Simulation summary

We ran r2SCAN on the (101) surface of Cu4TiTe4 [I-42m] and found that its specific surface energy is 0.5 J/m2.